We ran HSE06 on Sb on Hf's site in HfSiO4 (I41/amd) (charge 0, spin 1/2, about D2d symmetry, nucleus: Sb with 8 O at 2.15 to 2.32 Å, part of the defect and with the most spin) (remark: this charge is never the stable one; the isotropic part lacks core polarization) and found that its A_iso(¹²¹Sb) is 21333 MHz and its axial component (A∥ − A_iso)/2 of the antimony-121 hyperfine tensor is 6.17 MHz.